- MnCu2GeTe2S2 in Fmm2: r2SCAN mean Bader charge (Cu) 0.39 e, mean Bader charge (Mn) 1.09 e, mean Bader charge (Ge) 0.85 e, mean Bader charge (Te) -0.44 e, mean Bader charge (S) -0.92 e
- FeMnCuTe4 in P4_122: r2SCAN mean Bader charge (Cu) 0.21 e, mean Bader charge (Mn) 0.91 e, mean Bader charge (Fe) 0.64 e, mean Bader charge (Te) -0.44 e
- HfFeCoSn in F-43m: r2SCAN mean Bader charge (Hf) 1.37 e, mean Bader charge (Fe) -0.56 e, mean Bader charge (Co) -0.64 e, mean Bader charge (Sn) -0.18 e
- Ni2Ac2I in P-6m2: r²SCAN+rVV10 mean Bader charge (Ac) 1.43 e, mean Bader charge (Ni) -1.00 e, mean Bader charge (I) -0.87 e